DFT results

## Ba2Cu3AmO6 [P4/mmm]
r2SCAN+U results
americium 5f occupation number per atom: 6.2
americium 5f band centre (filled states only, valence band top at zero): -0.74 eV
oxygen 2p occupation number per atom: 5.1
oxygen 2p band centre (filled states only, valence band top at zero): -3.49 eV